compound & system & method & remark & result \\
\hline
reaction of [WO$_2$F$_2$(OH)(H$_2$O)]⁻ with HF in water to give [WO$_2$F$_3$(H$_2$O)]⁻ and H$_2$O & - & LC-ωPBE-D3(BJ)/SMD//B3LYP-D4 with no outer waters & not checked against measurements, and ωB97M-V/SMD's mean absolute error on binding constants is 8.1 log units & logarithm of the equilibrium constant (log_10 K) at 25 °C 6.9 \\
binding of neutral C$_4$H$_6$O$_6$ to [TaO(OH)$_3$(H$_2$O)$_2$] in water yielding [Ta(C$_4$H$_4$O$_6$)(OH)$_3$(H$_2$O)] and 2 H$_2$O & ligand, in any protonation state: L-tartrate & ωB97M-V/SMD//B3LYP-D4 with 12 explicit outer waters plus a DLPNO-CCSD(T) correction found without them & not checked against measurements, and ωB97M-V/SMD's mean absolute error on binding constants is 1.8 log units & logarithm of the equilibrium constant (log_10 K) at 25 °C 3.2 \\
substitution step from [WOF(OH)$_2$(H$_2$O)$_2$] + HF to [WOF$_2$(OH)(H$_2$O)$_2$] + H$_2$O in water & - & LC-ωPBE-D3(BJ)/SMD//B3LYP-D4 with no outer waters & not checked against measurements, and ωB97M-V/SMD's mean absolute error on binding constants is 8.1 log units & logarithm of the equilibrium constant (log_10 K) at 25 °C 6.0 \\
aqueous-phase ligand substitution step [SiO$_2$(OH)$_2$]²⁻ + C$_4$H$_6$O$_6$ ⇄ [Si(C$_4$H$_3$O$_6$)(OH)$_3$]²⁻ + H$_2$O & ligand, in any protonation state: L-tartrate & ωB97M-V/SMD//B3LYP-D4 with no outer waters & not checked against measurements, and ωB97M-V/SMD's mean absolute error on binding constants is 8.1 log units & logarithm of the equilibrium constant (log_10 K) at 25 °C 30.2; standard Gibbs free energy of reaction at 25 °C -172.3 kJ mol⁻¹ \\
reaction of [TaO(OH)$_4$(H$_2$O)]⁻ with H$_2$O$_2$ in water to give [Ta(O$_2$)(OH)$_4$(H$_2$O)]⁻ and H$_2$O & ligand, in any protonation state: peroxide & LC-ωPBE-D3(BJ)/SMD//B3LYP-D4 with no outer waters & not checked against measurements, and ωB97M-V/SMD's mean absolute error on binding constants is 8.1 log units & logarithm of the equilibrium constant (log_10 K) at 25 °C 5.4 \\
reaction of [MoF$_6$(OH)]⁻ with HF in water to give [MoF$_7$]⁻ and H$_2$O & - & ωB97M-V/SMD//B3LYP-D4 with no outer waters & not checked against measurements, and ωB97M-V/SMD's mean absolute error on binding constants is 8.1 log units & logarithm of the equilibrium constant (log_10 K) at 25 °C 0.6; standard Gibbs free energy of reaction at 25 °C -3.7 kJ mol⁻¹ \\
the aqueous equilibrium [MoO3F(H2O)]⁻ + HF ⇌ [MoO2F2(OH)]⁻ + H2O & - & DLPNO-CCSD(T)/CBS//B3LYP-D4 plus ωB97M-V/SMD solvation with no outer waters & not checked against measurements, and ωB97M-V/SMD's mean absolute error on binding constants is 8.1 log units & logarithm of the equilibrium constant (log_10 K) at 25 °C 4.0 \\
aqueous-phase ligand substitution step [MoO$_3$(O$_2$)]²⁻ + H$_2$O$_2$ ⇄ [MoO$_2$(O$_2$)$_2$]²⁻ + H$_2$O & ligand, in any protonation state: peroxide & LC-ωPBE-D3(BJ)/SMD//B3LYP-D4 with no outer waters & not checked against measurements, and ωB97M-V/SMD's mean absolute error on binding constants is 8.1 log units & logarithm of the equilibrium constant (log_10 K) at 25 °C 4.2 \\
substitution step from [Sn(OH)$_4$(H$_2$O)$_2$] + H$_2$O$_2$ to [Sn(HO$_2$)(OH)$_3$(H$_2$O)$_2$] + H$_2$O in water & ligand, in any protonation state: peroxide & PBE0-D3(BJ)/SMD//B3LYP-D4 with 12 explicit outer waters & not checked against measurements, and ωB97M-V/SMD's mean absolute error on binding constants is 1.8 log units & logarithm of the equilibrium constant (log_10 K) at 25 °C 0.4 \\
NH$_3$ binding to [TiO(H$_2$O)$_5$]²⁺ in water (giving [TiO(NH$_3$)(H$_2$O)$_4$]²⁺ + H$_2$O) & - & r²SCAN-D4/SMD//B3LYP-D4 with 12 explicit outer waters & not checked against measurements, and ωB97M-V/SMD's mean absolute error on binding constants is 1.8 log units & logarithm of the equilibrium constant (log_10 K) at 25 °C 6.2 \\
the aqueous equilibrium [SiF5(OH)]²⁻ + HF ⇌ [SiF6]²⁻ + H2O & - & DLPNO-CCSD(T)/CBS//B3LYP-D4 plus ωB97M-V/SMD solvation with no outer waters & not checked against measurements, and ωB97M-V/SMD's mean absolute error on binding constants is 8.1 log units & logarithm of the equilibrium constant (log_10 K) at 25 °C 11.4 \\
substitution step from [Si(OH)$_4$] + C$_7$H$_6$O$_3$ to [Si(C$_7$H$_5$O$_3$)(OH)$_3$] + H$_2$O in water & ligand, in any protonation state: salicylate & DLPNO-CCSD(T)/CBS//B3LYP-D4 plus ωB97M-V/SMD solvation with no outer waters & not checked against measurements, and ωB97M-V/SMD's mean absolute error on binding constants is 8.1 log units & logarithm of the equilibrium constant (log_10 K) at 25 °C -3.0 \\